{"formula": "Mo2S3", "sg": "P21/m", "xc": "GFN1-xTB (tight binding)", "remark": "doubtful: it relaxed to a cell whose proportions differ from the given one's by over 8%", "density of states within about 0.4 eV of the Fermi level [states/eV per atom]": 0.366}
{"formula": "rhombohedral SrY₄Se₅", "sg": "#166", "xc": "LDA (VWN)", "density of states within about 0.4 eV of the Fermi level [states/eV per atom]": 0.424}
{"formula": "orthorhombic Ca₃Cu₂O₅", "sg": "#71", "case": "point defect F_O (site 3 of 3), dopant: F, 10%", "xc": "DFT (PBEsol)", "remark": "doubtful: the average over energy may be far from the value at the Fermi level itself, and can even change the other way", "density of states within about 0.4 eV of the Fermi level [states/eV per atom]": 0.181}
{"formula": "monoclinic MnPt₆Ni₅", "sg": "#10", "xc": "r2SCAN meta-GGA", "density of states within about 0.4 eV of the Fermi level [states/eV per atom]": 0.935, "spin polarisation near the Fermi level [%]": -43.06, "largest spin moment on one atom [μB]": 3.821}
{"formula": "L12 FePd₃", "sg": "#221", "case": "point defect Sc_Pd, 1 of 24 replaced", "xc": "DFT (PBEsol)", "density of states within about 0.4 eV of the Fermi level [states/eV per atom]": 0.985, "spin polarisation near the Fermi level [%]": -55.72, "net spin moment of the cell [μB]": 31.85, "largest spin moment on one atom [μB]": 3.292}
{"formula": "tetragonal VNi₁₄Ge", "sg": "#123", "xc": "optB88-vdW", "density of states within about 0.4 eV of the Fermi level [states/eV per atom]": 1.429, "spin polarisation near the Fermi level [%]": -29.73, "largest spin moment on one atom [μB]": 0.521}
{"formula": "triclinic AuCu₅Sn₅Bi", "sg": "#1", "xc": "DFT (PBEsol)", "density of states within about 0.4 eV of the Fermi level [states/eV per atom]": 0.372}
{"formula": "Ba2AuAg3Sn4", "sg": "P-4m2", "case": "neutral Ag vacancy (5-fold site), 30-atom cell", "xc": "SCAN+rVV10", "density of states within about 0.4 eV of the Fermi level [states/eV per atom]": 0.473}
{"formula": "orthorhombic Ru₄CoNi₃", "sg": "#44", "xc": "r2SCAN meta-GGA", "density of states within about 0.4 eV of the Fermi level [states/eV per atom]": 1.194, "spin polarisation near the Fermi level [%]": 5.55, "largest spin moment on one atom [μB]": 1.778}
{"formula": "PtIn2", "sg": "Fm-3m", "xc": "DFT-LDA", "density of states within about 0.4 eV of the Fermi level [states/eV per atom]": 0.391}
{"formula": "Zr3Ti4N7", "sg": "R-3m", "case": "C substituting for N (site 4 of 4), 4.76% C", "xc": "HSE03", "density of states within about 0.4 eV of the Fermi level [states/eV per atom]": 0.320}
{"formula": "trigonal ScCo₂ZnGe₂", "sg": "#164", "case": "point defect Al_Co, 1 of 12 replaced", "xc": "r²SCAN+rVV10", "density of states within about 0.4 eV of the Fermi level [states/eV per atom]": 0.625}
{"formula": "orthorhombic Au₅Sb₃", "sg": "#25", "case": "neutral point defect Au_Sb (site 3 of 3), supercell of 32 atoms", "xc": "AM05", "remark": "doubtful", "density of states within about 0.4 eV of the Fermi level [states/eV per atom]": 0.350}
{"formula": "hexagonal Ag₅Se", "sg": "#189", "xc": "r²SCAN+rVV10", "density of states within about 0.4 eV of the Fermi level [states/eV per atom]": 0.206}
{"formula": "BaPdSnSi2", "sg": "I4mm", "case": "neutral Pd-on-Si antisite, 25-atom cell", "xc": "r2SCAN meta-GGA", "density of states within about 0.4 eV of the Fermi level [states/eV per atom]": 0.359}
{"formula": "monoclinic SnPt₁₁Al₄", "sg": "#6", "case": "two widely spaced dopants", "xc": "HSE06 hybrid DFT", "density of states within about 0.4 eV of the Fermi level [states/eV per atom]": 0.169}
{"formula": "orthorhombic TiNb₂Co₈Al", "sg": "#42", "xc": "SOGGA", "remark": "doubtful: the average over energy may be far from the value at the Fermi level itself, and can even change the other way", "density of states within about 0.4 eV of the Fermi level [states/eV per atom]": 0.925}
{"formula": "CsCl-type TiCo", "case": "point defect Pd_Ti, 1 of 16 replaced", "xc": "DFT-LDA", "density of states within about 0.4 eV of the Fermi level [states/eV per atom]": 1.186, "spin polarisation near the Fermi level [%]": 4.14, "net spin moment of the cell [μB]": 3.534, "largest spin moment on one atom [μB]": 0.379}
{"formula": "Rb2TaF2Br4", "sg": "C2/m", "case": "Se substituting for Br (site 2 of 2), 1 in 16", "xc": "HSE06 hybrid DFT", "density of states within about 0.4 eV of the Fermi level [states/eV per atom]": 0.227}
{"formula": "1T-NbS₂", "case": "point defect Ni_Nb, 1 of 9 replaced", "xc": "rVV10", "density of states within about 0.4 eV of the Fermi level [states/eV per atom]": 0.537}
{"formula": "tetragonal TaV₂Mn₃", "sg": "#123", "xc": "DFT (PBEsol)", "density of states within about 0.4 eV of the Fermi level [states/eV per atom]": 0.512}
{"formula": "triclinic Sn₃Si₅C₆Ge₂", "sg": "#1", "xc": "DFT (PBEsol)", "density of states within about 0.4 eV of the Fermi level [states/eV per atom]": 0.151}
{"formula": "tetragonal Nb₂Ni", "sg": "#140", "case": "point defect Mo_Nb, 1 of 16 replaced", "xc": "AM05", "density of states within about 0.4 eV of the Fermi level [states/eV per atom]": 1.078}
{"formula": "monoclinic Hf₃Zr₃Nb₂N₈", "sg": "#12", "case": "neutral point defect V_Nb, supercell of 48 atoms", "xc": "r2SCAN meta-GGA", "density of states within about 0.4 eV of the Fermi level [states/eV per atom]": 0.272}